Simulation summary

hexagonal AlAuZr4N2 [P-6m2] by HSE06 → formation energy -1.18 eV/atom
HfVB4 [Pmmm], 1 + 1 superlattice by PBEsol → formation energy -0.87 eV/atom
cubic MgRh2Li [Fm-3m] by HSE06 → formation energy -0.29 eV/atom
orthorhombic SnLi2K2Te4 [Fmm2] by LDA (remark: doubtful: it includes the strain energy of another functional's geometry) → formation energy -0.79 eV/atom
monoclinic Ba6SSe3Te2 [C2/m] by MS-PBEl (remark: doubtful: it includes the strain energy of another functional's geometry) → formation energy -2.07 eV/atom
ZnCd3As8 [P-3m1] by MACE-MPA-0 (machine-learned potential) → formation energy 0.10 eV/atom
trigonal Al2NbHf3 [P-3m1] by HSE06 (remark: doubtful: it includes the strain energy of another functional's geometry) → formation energy -0.34 eV/atom
rhombohedral In2CdSiO6 [R-3] by PBEsol → formation energy -1.77 eV/atom
monoclinic LaSO3Cl [P21/m] by r²SCAN+D3(BJ)-ATM → formation energy -2.41 eV/atom
CaLaPdZn2 [Imm2] by SevenNet-l3i5 (machine-learned potential) → formation energy -0.54 eV/atom
rhombohedral TaCu3SSe3 [R3m] by HSE06 (remark: doubtful: it includes the strain energy of another functional's geometry) → formation energy -0.69 eV/atom
monoclinic ZnN6 [C2] by r²SCAN+D3(BJ)-ATM (remark: doubtful: it includes the strain energy of another functional's geometry) → formation energy 0.37 eV/atom [experiment: ZnN6 (phase not stated): formation enthalpy = 52 kcal/mol (298.15 K)]